- α-aluminum oxide, chlorine–chlorine complex (ClO–ClO), charge +1, spin 1/2, about C1 symmetry, nucleus: Cl with 3 Al at 2.13 to 2.31 Å, part of the defect, 2.79 Å from the atom with the most spin: PBEsol on HSE06 geometries (remark: this charge is never the stable one) quadrupolar coupling constant C$_{Q}$ of chlorine-35 -13.6 MHz, atomic spin population (Voronoi partitioning) 0.001 electrons